DFT results

Zn$_{12}$Dy (100) surface in I4/mmm, Zn-terminated, with Zn and 4 Zn beneath and, on the other side, DyZn$_{4}$-terminated, with Zn beneath
functional: r2SCAN
average surface energy: 1.17 J m-2
isotropic part of the mean tensile surface stress: 2.0 N/m

Al$_{5}$Ni$_{2}$Zr (001) surface in I4/mmm, ZrAl-terminated, with 2 Al beneath and, on the other side, terminated by 2 Al, with Ni beneath
functional: r2SCAN
average surface energy: 2.00 J m-2
isotropic part of the mean tensile surface stress: 0.2 N/m